r²SCAN gives TaCu2RbSe4 (Ama2) a bulk elastic modulus of 22 GPa.

r²SCAN gives the (122) surface of Os13Re3 (Amm2) a surface formation energy of 3.24 J/m^2.

r²SCAN predicts that orthorhombic MnTbO3 (remark: 4f moments left out) has a maximum local magnetic moment of 3.23 Bohr magnetons, a volume magnetization μ_0M of 0.00 T and a FM stabilisation energy against the most favourable competing order of -6 meV per magnetic atom.

HSE predicts that In3CuP2S2 (Fmm2) has a calculated bandgap of 0.97 eV.

HSE predicts that GaBe2CuTe4 (I-4) has a calculated smallest valence-to-conduction band separation at the same k-point of 1.82 eV, a theoretical density of 5.54 g/cm^3 and a decomposition energy ΔE_d (compound minus competing phases) of 14 meV atom⁻¹.

Boltzmann equation in the hybrid HSE06, with Y's mass set to 114.8 predicts that β-Y2Si2O7 (C2/m) (temperature: 300, grain: 20, mass of: Y, mass: 114.8) has an average lattice thermal conductivity at room temperature for a grain size of 20 nm (BTE, HSE06, atomic mass of one element changed) of 3.56 W/mK.

r²SCAN predicts that the (12-32) surface of Sr2Cd15Sn2 (R-3m) has a surface formation energy of 0.62 J/m^2.

r²SCAN gives Zr6CI12 (R-3) a shear modulus of 10 GPa and a tensile modulus of 23 GPa.

isotropic Eliashberg theory in r2SCAN gives Nb2SrKO6 (P4/mmm) (spin-orbit: if heavy) an isotropic Migdal–Eliashberg critical temperature of 0.0 K.

r²SCAN gives the (110) surface of AlInPd2 (Fm-3m) a surface formation energy of 1.03 J/m^2.

r²SCAN gives Al5Sr5Si (P-6m2) an atomic volume of 27.9 Å³/atom.

r2SCAN+rVV10 gives La3As2O (Pnma) a shear modulus of 39 GPa and a tensile modulus of 98 GPa.